Computed values

At the an index that was given by hand level, LaMn2Si2 [I4/mmm] (gap: HSE06) (remark: with an index that was given by hand) shows a two-pitch best-focus delta of the mask of 14.2 nm, a thickness for OD 3 at 193 nm of 53 nm, a dense-line contrast of the mask of 92.2 %, a 193 nm refractive index (RI) of the film of 0.93 and a thin-film extinction coefficient (k) at λ = 193 nm of 2.14.
According to an index that was given by hand, Zr3Co8Cu [R3m] (gap: HSE06) (remark: with an index that was given by hand) has a two-pitch best-focus delta of the mask of 8.9 nm, a thickness for OD 3 at 193 nm of 50 nm, a dense-line contrast of the mask of 93.4 %, a 193 nm refractive index (RI) of the film of 1.49 and a thin-film extinction coefficient (k) at λ = 193 nm of 2.18.